Simulation summary

r2SCAN+rVV10 predicts that a substrate-free film of 7 cation layers cut parallel to (0001) from a wurtzite-type GaN crystal (P63mc) (bare) (remark: not checked against measurements; unsure, as the film's gap is nearly or fully closed in r2SCAN+rVV10) has a vacuum level difference between the polar faces (positive minus negative) of -2.24 eV.

LDA on r2SCAN+rVV10 geometries gives a substrate-free HfO2 film with a thickness of 8 cation layers, cut parallel to the (011) plane of the polar Pca21 crystal (polar axis c, with 5 H2O taken up on each face per 37 Å² cell) (remark: not checked against measurements; some molecules are loosely bound and turn easily; sensitive to the arrangement of H) a vacuum level difference between the polar faces (positive minus negative) of -2.28 eV.